Calculated properties

LDA predicts that HfZn₃AlGa₂ in C2/m, monoclinic (remark: doubtful: it includes the strain energy of another functional's geometry) has an E_f of -0.17 eV atom⁻¹.